Compound; Symmetry; Case; lab value; Functional; Remark; Mean electron effective mass [m_e]
tetragonal InNaSe2; I-42d; -; -; DFT-PBEsol; -; 0.20
trigonal Sc4SrCdO8; P-31m; -; -; DFT-PBEsol; -; 0.50
triclinic C20H17ClN2O4; P1; -; -; rVV10; doubtful; 5.38
hexagonal ordered Mo0.5W0.5Te2; P-6m2; -; -; DFT (LDA); -; 0.49
ScGe2SbTe5; P3m1; -; -; r2SCAN+rVV10; -; 0.33
monoclinic C5FeO5; C2/c; pressurized to 1.5 GPa; -; HSE06+D3; -; 3.19
orthorhombic VTlF8; Amm2; -; -; DFT (r2SCAN); -; 0.56
K2H4CoTe2O10; P-1; -; -; N12; -; 1.49
pyrite-type PtN2; -; (001) plane strained biaxially by +0.8%; -; DFT (LDA); doubtful; 0.54
rhombohedral ordered Hg0.5Zn0.5O; R-3m; -2.4% biaxial (10-10) strain at constant perpendicular cell length; -; DFT (r2SCAN); -; 0.40
r-BN; R3m; at 4.5 GPa; -; optB88-vdW; -; 0.48
triclinic C8H8OSe2; P-1; pressurized to 2 GPa; -; rVV10; doubtful: the cell isn't fully relaxed; 2.88
rhombohedral Li6SrF8; R-3; -; -; DFT (LDA); -; 0.68
tetragonal CrAgLiO4; I-4; -; -; DFT-PBEsol; -; 1.68
monoclinic Ni2PtPdZr4Si4; Pm; -; -; DFT (r2SCAN); -; 0.91
triclinic Ga2CdZn3N2O4; P1; ε = +1.5% along [100], all other strain components zero; -; DFT-PBEsol; -; 0.12
orthorhombic CdZnH4F8; F222; -; -; hybrid DFT (HSE06); -; 0.51
Na4HgP2; R-3m; +1.5% uniaxial strain along [0001]; -; DFT-PBEsol; -; 0.21
orthorhombic Li3PSe4; Pmn21; -2.4% biaxial (010) strain at constant perpendicular cell length; -; DFT-PBEsol; doubtful; 0.59
orthorhombic HfSi2O6; C222; pressurized to 5 GPa; -; DFT-PBEsol; -; 0.56
cinnabar-type HgSe; P3221; -; HgSe (zinc blende, F-43m): electron mass = 0.03 m_e; LDA (VWN); -; 1.34
rhombohedral In4KRb3Sb4H4; R3m; -; -; hybrid DFT (HSE06); -; 0.09
triclinic C6H6AlIO2; P-1; -; -; rVV10; doubtful; 3.18
hexagonal PbRbAs; P63mc; -; -; rSCAN; -; 0.33